Computed values

We ran r²SCAN on La₂CuP₂O (C2/m) (-1.5% biaxial strain in the (001) plane) and found that its longest distance from P to its first shell of neighbours is 2.295 Å and its strain normal to the (001) plane is 1.196 %.
When ZnInPO (Pmc21) is calculated with r²SCAN, the longest distance from P to its first shell of neighbours is 2.522 Å.
When BaSi₇P₁₀ (P1) (-0.8% biaxial strain in the (001) plane) is calculated with HSE, the longest distance from P to its first shell of neighbours is 2.297 Å and the strain normal to the (001) plane is 0.390 %.
When Ga3Al3Sb2PAs3 (Cm) (+1.5% uniaxial strain along [100]) is calculated with HSE, the longest distance from P to its first shell of neighbours is 2.435 Å and the mean transverse strain is -0.340 %.